DFT results

| Formula | Case | Theory | Remark | ¹⁷O quadrupolar coupling constant C_Q [MHz] |
|---|---|---|---|---|
| melt-quenched amorphous InGaZnO4 (quench rate 270 K/ps) | O atom (bonded to 2 In and 1 Zn; 2.13 Å from the defect) at an O vacancy (charge +2; the missing O was bonded to 1 In and 3 Zn; nearest metals Zn at 1.9 Å, Zn at 2.1 Å, In at 2.6 Å, Zn at 2.9 Å and Ga at 3.3 Å) | HSE06 on r2SCAN geometries | such values missed their lab check; a learned potential made the glass; includes a lasting rearrangement of the glass | 6.14 |
| In-Ga-Zn oxide (amorphous, 2:1:1 metal atomic ratio) | O atom (bonded to 2 In and 1 Ga; 2.99 Å from the defect) at an O vacancy (charge +2; the missing O was bonded to 3 In and 1 Zn; nearest metals In at 2.1 Å, In at 2.4 Å, Zn at 2.5 Å, In at 2.8 Å and Zn at 3.1 Å) | LAK on r2SCAN geometries | such values missed their lab check; a learned potential made the glass; includes a lasting rearrangement of the glass | 4.41 |